First-principles data

TiNi in P-6m2 | DFT (PBEsol) | density 6.752 g/cm³ | mean distance to the nearest neighbour 2.563 Å | lattice constant a 2.739 Å | lattice constant c 4.035 Å | mean distance from the Ni site to its 12 nearest neighbours 2.651 Å; vs measured: TiNi (phase not stated): density 6.5 g/cm³ (shape-memory alloy)
V$_{2}$CN in P4/mmm | DFT-LDA | density of states within about 0.2 eV of the Fermi level 0.612 states/eV per atom | mean Fermi velocity 4.785 10⁵ m/s